CrFe3As4 [P-42m, #111] by r2SCAN (remark: the magnetic order is undecided) -> largest atomic moment 2.89 μB, magnetisation 0.41 T, size of the spin polarisation at Fermi level 27 %, lead of parallel spins over the best other order -49 meV per magnetic atom
Ca2ScSi2 [P4/mbm, #127] by r2SCAN (remark: the magnetic order is undecided) -> largest atomic moment 0.18 μB, magnetisation 0.00 T, size of the spin polarisation at Fermi level 0.00 %, lead of parallel spins over the best other order -2 meV per magnetic atom
Sc2Fe3Co [P-43m, #215] by r2SCAN -> largest atomic moment 2.56 μB, magnetisation 0.90 T, size of the spin polarisation at Fermi level 20 %, lead of parallel spins over the best other order 156 meV per magnetic atom
La2CoRu [Amm2, #38] by r2SCAN -> largest atomic moment 1.59 μB, magnetisation 0.00 T, size of the spin polarisation at Fermi level 0.00 %, lead of parallel spins over the best other order -6 meV per magnetic atom
Ba3NTe [Imma] by r2SCAN (remark: the magnetic order is undecided) -> largest atomic moment 0.04 μB, magnetisation 0.06 T, size of the spin polarisation at Fermi level 35 %
Ni12Pt12B [Fmmm, #69] by r2SCAN -> largest atomic moment 1.04 μB, magnetisation 0.51 T, size of the spin polarisation at Fermi level 61 %, lead of parallel spins over the best other order 27 meV per magnetic atom
CeTbSe3 [Pnma, #62] by r2SCAN (remark: 4f moments left out; the magnetic order is undecided) -> largest atomic moment 1.00 μB, magnetisation 0.09 T
Ba2Mg4Mn2Rh3Pd4 [R-3m, #166] by r²SCAN+rVV10 (remark: the magnetic order is undecided) -> largest atomic moment 3.94 μB, magnetisation 0.36 T, size of the spin polarisation at Fermi level 1 %, lead of parallel spins over the best other order 3 meV per magnetic atom
Y8Rh3Pd21 [P4/mmm] by r2SCAN -> largest atomic moment 0.62 μB, magnetisation 0.00 T, size of the spin polarisation at Fermi level 0.00 %, lead of parallel spins over the best other order -12 meV per magnetic atom
Na2Ni2Mo3O12 [P-1, #2] by r²SCAN+U -> largest atomic moment 1.71 μB, magnetisation 0.00 T, lead of parallel spins over the best other order -2 meV per magnetic atom
Sc3Hf4Co6 [P4/m, #83] by r2SCAN -> largest atomic moment 1.39 μB, magnetisation 0.24 T, size of the spin polarisation at Fermi level 52 %, lead of parallel spins over the best other order 49 meV per magnetic atom
GaTi32O16 [R3m, #160] by r2SCAN -> largest atomic moment 0.44 μB, magnetisation 0.01 T, size of the spin polarisation at Fermi level 4 %, lead of parallel spins over the best other order 20 meV per magnetic atom